Simulation summary

A neutral Ag interstitial in Ag2CuSnSe4 (I-4) (32-atom cell, from the pure elements) was studied in DFT-r2SCAN, where its energy of formation equals 0.19 eV.
Neutral antisite Fe on the Ga sublattice in FeCo₂Ga₄ (I4/mmm) (pure-element reservoirs, 28-atom supercell) was studied in DFT-PBEsol, where its energy of formation equals 0.79 eV.
Within DFT-HSE06, the neutral N vacancy (site 2 of 5) in InAl₅N₅As (P3m1) (pure-element reservoirs, 36-atom supercell) (remark: doubtful: it includes the strain energy of another functional's geometry) is found to have an energy of formation of 6.06 eV.
Within DFT-PBEsol, the neutral Rh vacancy in RhCu₅ (Cmmm) (Cu-rich case, periodic cell with 36 atoms) is found to have an energy of formation of 1.29 eV.
Within revTPSS, the neutral Al vacancy (next to 8 Al, 1 Nb and 3 Ti) in TiNbAl₆ (C2/m) (pure-element reservoirs, 24-atom supercell) (remark: doubtful: it includes the strain energy of another functional's geometry) is found to have an energy of formation of 2.96 eV.
A neutral In vacancy (site 2 of 4) in In4GaBAs6 (P1) (36-atom cell, from the pure elements) was studied in DFT (LDA) (remark: doubtful: it includes the strain energy of another functional's geometry), where its energy of formation equals 2.90 eV.
A neutral B interstitial in Ta5Al3 (Fmmm) (32-atom cell, Al-rich) was studied in DFT-r2SCAN, where its energy of formation equals 0.24 eV.
Within DFT (LDA), a neutral Sn vacancy (site 4 of 4) in MgCdSn4O6 (Cm) (36-atom cell, from the pure elements) (remark: doubtful: it includes the strain energy of another functional's geometry) is found to have an energy of formation of 2.58 eV.